Calculated properties

compound & symmetry & case & functional & remark & theoretical band gap [eV] & experimental value \\
\hline
Sc4S7O & Cm, No. 8 & - & HSE06 hybrid DFT & - & 2.2 & - \\
Cd3ZnSe2Te2 & Amm2, No. 38 & - & RS-DDH & - & 1.4 & - \\
CrCuO2 & Cmcm, No. 63 & [100] axis strained uniaxially by -1.5% & HSE06 hybrid DFT & - & 3.2 & unstrained CrCuO2 (R-3m): band gap 3.2 eV \\
PbSnHfBa3O9 & P3m1, No. 156 & - & r2SCAN meta-GGA & - & 2.0 & - \\
Ga2Al3As2Sb3 & R3m & at 1.5 GPa & HSE06 hybrid DFT & - & 1.1 & - \\
In2AlMgSr2 & Cm, No. 8 & - & MS-PBEl & - & 0.0 & - \\
Ti2HfS6 & R-3, No. 148 & constrained to the HfZr2S6 lattice & optB88-vdW & doubtful: the cells may differ in a second way, such as a distortion that only some of them made, so their differences needn't come from the stated change & 0.6 & - \\
SnCdCu2Se3Te & Cm, No. 8 & -1% biaxial strain parallel to (010) & HSE06 hybrid DFT & - & 0.7 & - \\